Compound	Symmetry	Functional	Result
cubic neodymium iridium silicide NdIrSi	P213, cubic	DFT (r2SCAN)	Nd 5d electron count per atom (filled states) 2.1; centroid of the occupied Nd 5d PDOS (EF = 0) -2.33 eV; Ir 5d electron count per atom (filled states) 8.2; centroid of the occupied Ir 5d PDOS (EF = 0) -2.88 eV; Si 3p electron count per atom (filled states) 2.8; centroid of the occupied Si 3p PDOS (EF = 0) -3.28 eV
K2PdF6	P-3m1	hybrid DFT (HSE06)	calculated band gap 4.40 eV